Computed values

Pb₃ZnSTe₃ (space group R3m, No. 160), at the lattice parameters of Pb₃CdSTe₃
functional: PBE0
remark: doubtful: the cells may differ in a second way, such as a distortion that only some of them made, so their differences needn't come from the stated change
calculated direct gap Eg,dir: 1.600 eV